With EAM (force field), we obtain for PtCu3Al4 in Im-3m, #229 (remark: without LO-TO splitting) a top optical phonon of 322 cm⁻¹.